Simulation summary

HSE06@PBE predicts that a sheet of GeO (No. 129) (2 ML) has a calculated direct band gap of 2.328 eV.
PBEsol predicts that CsSrF3 (Pm-3m) has a bulk modulus K of 44 GPa.
r2SCAN+rVV10 predicts that Sc₅Cl₈ (No. 12) (remark: doubtful) has a density of states N(E) averaged over approximately E_F ± 0.4 eV of 0.324 states/eV per atom.
PBEsol gives neutral v_Mg (site 2 of 3) in ordered Mg₀.₅Zn₀.₅O (No. 8) (36-atom cell, μ_i = μ_i(pure element)) an E_form of 8.44 eV.